Simulation summary

| formula | system | method | remark | ΔE‡ relative to the separated reactants [eV] | activation barrier relative to the adsorbed state [eV] | shift of the transition-state energy by the inhibitor, inhibited less uninhibited surface, each at its best site [eV] | ΔEr for forming the adsorbed products from the non-interacting reactants [eV] | reaction energy from the separated reactants to the separated products [eV] |
|---|---|---|---|---|---|---|---|---|
| amorphous SiO2 surface with an OH density of 4.1 nm⁻² | reaction Ru(chd)(CO)3 → Ru(chd)(CO)2* + CO (Ru(chd)(CO)3 = tricarbonyl(1,3-cyclohexadiene)ruthenium) at a full inhibitor layer of acetic acid (bound by AcOH + OH* → C2H3O2* + H2O; 3.4 per nm²), less one molecule per cell,, A = 1.45 nm² per cell | optB88-vdW//r2SCAN+rVV10 | not checked against measurements; one patch of a glass that a learned potential made; the slab has a lower form | 0.61 | 1.47 | 0.02 | 0.47 | 0.67 |